Simulation summary

## Cu2Te [C2/m], neutral Cu vacancy (9-fold site), 24-atom cell, Te-rich
PET-MAD-S 1.6 (machine-learned potential) results
remark: doubtful: it includes the strain energy of another functional's geometry
energy of formation: 0.07 eV